DFT results

ordered HfTe0.5Se1.5 in P-3m1, trigonal
functional: PBE+D3(BJ)
formation enthalpy: -1.20 eV atom⁻¹

β-MoTe2, sheet, 1-layer
functional: r2SCAN+rVV10
remark: doubtful: it includes the strain energy of another functional's geometry
formation enthalpy: -0.20 eV atom⁻¹

ordered GaTe0.5Se0.5 in P3m1, trigonal, sheet, 1-layer
functional: LDA
formation enthalpy: -0.37 eV atom⁻¹

Ta3AlCN3 in Pmm2, orthorhombic
functional: GGA-PBE
formation enthalpy: -0.77 eV atom⁻¹

HfSn3S8 in C2/m, monoclinic
functional: PET-OMat-S+D3(BJ) (machine-learned potential)
formation enthalpy: -0.81 eV atom⁻¹

B2CS in R3m, rhombohedral
functional: PET-OMAD-S (machine-learned potential)
formation enthalpy: -0.11 eV atom⁻¹

malayaite (CaSnSiO5)
functional: GGA-PBEsol
formation enthalpy: -2.62 eV atom⁻¹

HfZrSO3 in Amm2, orthorhombic
functional: SevenNet-0 (machine-learned potential)
formation enthalpy: -2.86 eV atom⁻¹